Y3RhPd2Sn3 (space group P-62m) by r2SCAN => average interband ε₂ between 800 and 2500 nm 14
CaPt5B2 (space group Immm) by r2SCAN => density of states at the Fermi energy 0.29 per eV per atom
C20H16N2O2 (space group P-1) by r2SCAN+rVV10 => second-order elastic constant C24 2.2 GPa, second-order elastic constant C25 4.2 GPa, second-order elastic constant C26 -4.9 GPa, second-order elastic constant C34 3.7 GPa, second-order elastic constant C35 12.9 GPa, second-order elastic constant C36 1.0 GPa
triclinic CuC3N3H4Cl (space group P-1, no. 2) by r2SCAN+rVV10 => bulk modulus B 25 GPa